[PET-OMat-S (machine-learned potential)] Cs2RhClBr5 (I4mm): shear modulus (Hill average) = 4.69 GPa, Young's modulus (Hill average) = 11.99 GPa, elastic constant C11 = 15.33 GPa, elastic constant C12 = 3.56 GPa, elastic constant C13 = 7.23 GPa, elastic constant C33 = 14.90 GPa